Relaxed structures from a DFT study of SiH3 adsorbed on Si-terminated NiSi2(111) precovered with 9.5 Cl per nm²

They can include metastable forms and reference structures, such as a clean host or a free molecule. Learned potentials proposed many of the starting structures, and made any amorphous part.

A slab (Cl11H3Ni36Si73), relaxed in rev-vdW-DF2 with the first 54 atoms held:
123
Lattice="11.5344 0 0 -5.7672 9.9891 0 0 0 27.5" pbc="T T F"
Si 0 2.22 6
Si 3.845 2.22 6
Si 7.69 2.22 6
Si -1.922 5.55 6
Si 1.922 5.55 6
Si 5.767 5.55 6
Si -3.845 8.879 6
Si 0 8.879 6
Si 3.845 8.879 6
Ni 1.922 1.11 6.785
Ni 5.767 1.11 6.785
Ni 9.612 1.11 6.785
Ni 0 4.44 6.785
Ni 3.845 4.44 6.785
Ni 7.69 4.44 6.785
Ni -1.922 7.769 6.785
Ni 1.922 7.769 6.785
Ni 5.767 7.769 6.785
Si 0 0 7.57
Si 3.845 0 7.57
Si 7.69 0 7.57
Si -1.922 3.33 7.57
Si 1.922 3.33 7.57
Si 5.767 3.33 7.57
Si -3.845 6.659 7.57
Si 0 6.659 7.57
Si 3.845 6.659 7.57
Si 1.922 1.11 9.139
Si 5.767 1.11 9.139
Si 9.612 1.11 9.139
Si 0 4.44 9.139
Si 3.845 4.44 9.139
Si 7.69 4.44 9.139
Si -1.922 7.769 9.139
Si 1.922 7.769 9.139
Si 5.767 7.769 9.139
Ni 0 0 9.924
Ni 3.845 0 9.924
Ni 7.69 0 9.924
Ni -1.922 3.33 9.924
Ni 1.922 3.33 9.924
Ni 5.767 3.33 9.924
Ni -3.845 6.659 9.924
Ni 0 6.659 9.924
Ni 3.845 6.659 9.924
Si 0 2.22 10.709
Si 3.845 2.22 10.709
Si 7.69 2.22 10.709
Si -1.922 5.55 10.709
Si 1.922 5.55 10.709
Si 5.767 5.55 10.709
Si -3.845 8.879 10.709
Si 0 8.879 10.709
Si 3.845 8.879 10.709
Si 0.024 0.002 12.285
Si -1.903 3.308 12.287
Si 1.931 3.346 12.27
Si 5.78 3.29 12.268
Si -3.819 6.628 12.302
Si 0.046 6.642 12.305
Si 3.904 6.638 12.267
Si -1.896 9.988 12.3
Si 1.963 9.971 12.285
Ni 3.82 2.229 13.023
Ni 7.713 2.186 13.036
Ni 5.806 5.481 13.032
Ni 1.998 5.564 13.039
Ni 3.897 8.86 13.03
Ni 0.015 2.225 13.055
Ni -1.879 5.503 13.073
Ni -3.841 8.877 13.059
Ni 0.055 8.881 13.069
Si -1.895 7.755 13.721
Si 9.638 1.087 13.836
Si 1.925 1.108 13.893
Si 5.748 1.145 13.861
Si 0.104 4.442 13.887
Si 7.732 4.391 13.885
Si 5.784 7.692 13.861
Si 1.981 7.771 13.893
Si 3.884 4.423 13.979
Si 7.705 2.214 15.444
Si 3.739 2.252 15.413
Si 5.857 5.366 15.42
Si 2.105 5.629 15.439
Si 3.912 8.805 15.428
Si 0.06 2.232 15.464
Si -1.769 5.483 15.509
Si -3.844 8.795 15.483
Si 0.041 8.942 15.497
Ni -1.858 7.741 15.932
Ni 9.65 1.069 16.077
Ni 5.686 1.201 16.117
Ni 5.798 7.584 16.118
Ni 1.887 0.966 16.172
Ni 7.894 4.409 16.164
Ni 0.227 4.472 16.159
Ni 1.924 7.87 16.174
Ni 3.92 4.414 16.384
Si 7.623 0.169 16.941
Si -3.724 6.671 16.867
Si -0.002 6.686 16.886
Si 5.69 9.777 16.934
Si -1.869 9.89 16.878
Si -1.652 3.276 16.986
Si 5.23 2.92 17.614
Si 1.984 4.013 17.606
Si 4.542 6.309 17.609
Cl 1.835 1.934 18.227
Cl 7.121 3.839 18.23
Cl 2.836 7.491 18.229
Cl -3.471 6.834 18.909
Cl -0.221 6.86 18.935
Cl -1.898 9.61 18.923
Cl 7.43 0.266 19.015
Cl 5.523 9.667 19.016
Si -1.552 3.209 19.384
Cl 4.721 2.598 19.612
Cl 1.988 4.663 19.589
Cl 5.104 6.016 19.596
H -0.165 2.855 19.768
H 9.038 2.203 19.927
H -1.898 4.573 19.867

A slab (Cl11H3Ni36Si73), relaxed in rev-vdW-DF2 with the first 54 atoms held:
123
Lattice="11.5344 0 0 -5.7672 9.9891 0 0 0 27.5" pbc="T T F"
Si 0 2.22 6
Si 3.845 2.22 6
Si 7.69 2.22 6
Si -1.922 5.55 6
Si 1.922 5.55 6
Si 5.767 5.55 6
Si -3.845 8.879 6
Si 0 8.879 6
Si 3.845 8.879 6
Ni 1.922 1.11 6.785
Ni 5.767 1.11 6.785
Ni 9.612 1.11 6.785
Ni 0 4.44 6.785
Ni 3.845 4.44 6.785
Ni 7.69 4.44 6.785
Ni -1.922 7.769 6.785
Ni 1.922 7.769 6.785
Ni 5.767 7.769 6.785
Si 0 0 7.57
Si 3.845 0 7.57
Si 7.69 0 7.57
Si -1.922 3.33 7.57
Si 1.922 3.33 7.57
Si 5.767 3.33 7.57
Si -3.845 6.659 7.57
Si 0 6.659 7.57
Si 3.845 6.659 7.57
Si 1.922 1.11 9.139
Si 5.767 1.11 9.139
Si 9.612 1.11 9.139
Si 0 4.44 9.139
Si 3.845 4.44 9.139
Si 7.69 4.44 9.139
Si -1.922 7.769 9.139
Si 1.922 7.769 9.139
Si 5.767 7.769 9.139
Ni 0 0 9.924
Ni 3.845 0 9.924
Ni 7.69 0 9.924
Ni -1.922 3.33 9.924
Ni 1.922 3.33 9.924
Ni 5.767 3.33 9.924
Ni -3.845 6.659 9.924
Ni 0 6.659 9.924
Ni 3.845 6.659 9.924
Si 0 2.22 10.709
Si 3.845 2.22 10.709
Si 7.69 2.22 10.709
Si -1.922 5.55 10.709
Si 1.922 5.55 10.709
Si 5.767 5.55 10.709
Si -3.845 8.879 10.709
Si 0 8.879 10.709
Si 3.845 8.879 10.709
Si -1.904 3.307 12.287
Si 1.939 3.347 12.27
Si 5.777 3.292 12.269
Si -3.827 6.629 12.302
Si 0.044 6.644 12.306
Si 3.902 6.641 12.269
Si -5.742 9.986 12.284
Si -1.893 9.984 12.302
Si 1.964 9.968 12.286
Ni 0.023 2.222 13.034
Ni 3.826 2.224 13.031
Ni 7.707 2.187 13.027
Ni 5.799 5.482 13.045
Ni 1.998 5.567 13.038
Ni 3.899 8.859 13.036
Ni -1.89 5.506 13.062
Ni -3.841 8.872 13.058
Ni 0.057 8.88 13.076
Si -1.894 7.754 13.73
Si 9.639 1.094 13.826
Si 1.927 1.101 13.891
Si 5.752 1.141 13.876
Si 0.094 4.441 13.866
Si 7.726 4.389 13.897
Si 5.782 7.692 13.878
Si 1.985 7.771 13.911
Si 3.877 4.421 13.989
Si 0.078 2.226 15.437
Si 3.742 2.242 15.422
Si 7.696 2.2 15.434
Si 5.835 5.371 15.442
Si 2.105 5.632 15.444
Si 3.912 8.803 15.446
Si -1.787 5.496 15.496
Si -3.851 8.789 15.487
Si 0.044 8.931 15.513
Ni -1.864 7.741 15.942
Ni 9.659 1.086 16.056
Ni 5.692 1.185 16.138
Ni 0.202 4.471 16.122
Ni 5.803 7.573 16.14
Ni 1.889 0.959 16.172
Ni 7.885 4.397 16.178
Ni 1.929 7.87 16.205
Ni 3.91 4.406 16.395
Si -3.719 6.662 16.879
Si -0.006 6.675 16.896
Si 5.681 9.787 16.935
Si -1.874 9.884 16.893
Si 7.653 0.174 16.969
Si -1.648 3.278 16.951
Si 5.215 2.918 17.61
Si 1.936 4.001 17.585
Si 4.641 6.232 17.73
Cl 1.789 1.933 18.218
Cl 7.09 3.824 18.234
Cl 2.889 7.434 18.262
Cl -3.508 6.776 18.945
Cl -0.248 6.872 18.937
Cl -1.925 9.615 18.941
Cl 7.577 0.356 19.045
Cl -1.457 3.247 19.026
Cl 5.502 9.722 19.008
Cl 4.661 2.638 19.609
Cl 1.841 4.614 19.574
Si 5.15 6.106 20.116
H 6.17 5.107 20.515
H 5.582 7.475 20.502
H 3.866 5.82 20.811

A slab (Cl11Ni36Si72), relaxed in rev-vdW-DF2 with the first 54 atoms held:
119
Lattice="11.5344 0 0 -5.7672 9.9891 0 0 0 27.5" pbc="T T F"
Si 0 2.22 6
Si 3.845 2.22 6
Si 7.69 2.22 6
Si -1.922 5.55 6
Si 1.922 5.55 6
Si 5.767 5.55 6
Si -3.845 8.879 6
Si 0 8.879 6
Si 3.845 8.879 6
Ni 1.922 1.11 6.785
Ni 5.767 1.11 6.785
Ni 9.612 1.11 6.785
Ni 0 4.44 6.785
Ni 3.845 4.44 6.785
Ni 7.69 4.44 6.785
Ni -1.922 7.769 6.785
Ni 1.922 7.769 6.785
Ni 5.767 7.769 6.785
Si 0 0 7.57
Si 3.845 0 7.57
Si 7.69 0 7.57
Si -1.922 3.33 7.57
Si 1.922 3.33 7.57
Si 5.767 3.33 7.57
Si -3.845 6.659 7.57
Si 0 6.659 7.57
Si 3.845 6.659 7.57
Si 1.922 1.11 9.139
Si 5.767 1.11 9.139
Si 9.612 1.11 9.139
Si 0 4.44 9.139
Si 3.845 4.44 9.139
Si 7.69 4.44 9.139
Si -1.922 7.769 9.139
Si 1.922 7.769 9.139
Si 5.767 7.769 9.139
Ni 0 0 9.924
Ni 3.845 0 9.924
Ni 7.69 0 9.924
Ni -1.922 3.33 9.924
Ni 1.922 3.33 9.924
Ni 5.767 3.33 9.924
Ni -3.845 6.659 9.924
Ni 0 6.659 9.924
Ni 3.845 6.659 9.924
Si 0 2.22 10.709
Si 3.845 2.22 10.709
Si 7.69 2.22 10.709
Si -1.922 5.55 10.709
Si 1.922 5.55 10.709
Si 5.767 5.55 10.709
Si -3.845 8.879 10.709
Si 0 8.879 10.709
Si 3.845 8.879 10.709
Si -1.899 3.306 12.275
Si 1.943 3.345 12.265
Si 5.779 3.288 12.269
Si 0.043 6.645 12.302
Si 3.893 6.647 12.272
Si 7.707 6.627 12.302
Si -5.743 9.987 12.278
Si -1.898 9.982 12.301
Si 1.961 9.973 12.281
Ni 0.027 2.224 13.035
Ni 3.826 2.217 13.038
Ni 7.718 2.188 13.036
Ni 5.791 5.482 13.032
Ni 3.892 8.872 13.045
Ni -1.885 5.503 13.064
Ni 1.99 5.564 13.055
Ni -3.844 8.872 13.065
Ni 0.051 8.883 13.072
Si -1.896 7.751 13.723
Si 1.923 1.103 13.906
Si 5.758 1.144 13.874
Si 9.647 1.099 13.864
Si 0.094 4.436 13.896
Si 7.72 4.395 13.876
Si 5.775 7.694 13.868
Si 1.976 7.775 13.907
Si 3.874 4.415 13.99
Si 0.083 2.225 15.414
Si 3.738 2.238 15.442
Si 7.712 2.223 15.422
Si 5.835 5.369 15.425
Si 3.895 8.811 15.444
Si -1.795 5.5 15.478
Si 2.087 5.627 15.459
Si -3.868 8.792 15.495
Si 0.028 8.947 15.503
Ni -1.876 7.751 15.934
Ni 9.658 1.083 16.121
Ni 5.704 1.202 16.133
Ni 5.774 7.582 16.125
Ni 1.879 0.955 16.192
Ni 7.867 4.422 16.152
Ni 0.19 4.465 16.189
Ni 1.903 7.878 16.194
Ni 3.907 4.403 16.4
Si -1.671 3.259 16.914
Si -3.742 6.667 16.872
Si -0.027 6.686 16.888
Si -1.874 9.9 16.889
Si 7.635 0.185 16.96
Si 5.678 9.768 16.967
Si 5.274 2.937 17.624
Si 1.959 3.987 17.623
Si 4.524 6.301 17.619
Cl 2.806 7.47 18.248
Cl 1.748 1.924 18.256
Cl 7.203 3.785 18.264
Cl -3.479 6.818 18.913
Cl -0.255 6.823 18.935
Cl -1.878 9.614 18.932
Cl 7.599 0.36 19.037
Cl 5.532 9.606 19.042
Cl 4.707 2.602 19.598
Cl 1.916 4.628 19.607
Cl 5.094 5.984 19.595
